First-principles data

At the GGA-PBEsol level, LaAuO2 (R-3m) (biaxial ε∥ = +0.5%, (0001) plane) shows a mean atomic volume of 19.0 Å^3/atom. According to HSEsol, Ti3VCN3 (R3m) has a theoretical bandgap energy of 0.00 eV. According to GGA-PBEsol, Na2ScInCl6 (R3) (using the Na2ScInBr6 cell parameters) has a wavenumber of the lowest-lying optical phonon at the Brillouin zone centre (negative if imaginary) of 32.79 cm-1, an ε∞ (isotropic average) of 3.070, a static refractive index n(0) averaged over directions of 1.752 and a double refraction (ne − no) of -0.013. According to rev-vdW-DF2, Mo2Si2C (P6_3/mmc) has a theoretical bandgap energy of 0.00 eV. According to r2SCAN+D4, Sr4BaS5 (I4/mmm) has a directionally averaged hole effective mass (harmonic mean) of 0.581 m₀. At the r2SCAN+rVV10 level, MnNi3Ga2 (P-3m1) (biaxial ε∥ = +1.5%, (0001) plane) shows a mean atomic volume of 12.1 Å^3/atom. According to optB88-vdW, Ca3CoC4 (C2/m) (remark: doubtful: it includes the strain energy of another functional's geometry) has a formation energy per atom of -0.25 eV per atom. According to GGA-PBEsol, Cd4HgTe5 (Imm2) has a wavenumber of the lowest-lying optical phonon at the Brillouin zone centre (negative if imaginary) of 22.99 cm-1, a mean phonon thermal conductivity κph at a temperature of 300 K of 2.161 W/(m·K) and an orientation-averaged phonon thermal conductivity at 300 K for isotopically pure material of 2.174 W/(m·K). At the r2SCAN+D3(BJ) level, AlCl2I (C2/m) (using the GaCl2I cell parameters) shows a mean nearest-neighbour (NN) spacing of 2.227 Å and a ⟨dNN⟩ (Al site, 4-fold coordination) of 2.273 Å. At the r²SCAN level, SrCaSb4 (P-1) (biaxial ε∥ = -1%, (001) plane) shows a theoretical bandgap energy of 0.00 eV. At the r²SCAN level, Nb6NiAu (Pm-3) shows an electronic density of states near the Fermi level (within about 0.2 eV) of 1.280 states/eV per atom. According to LDA (VWN), Rb2NaP (P6_3/mmc) has a theoretical bandgap energy of 0.16 eV.